DFT results

According to GGA-PBEsol, Al₂Ga₃InN₃P₃ (No. 157) has a mean atomic volume of 16 A^3/atom.

According to GGA-PBEsol, ordered Sn₀.₅Ge₀.₅O₂ (No. 65) (uniaxially strained by +3% along [100]) (remark: without LO-TO splitting) has an ω_max(Γ) of 754 cm^-1.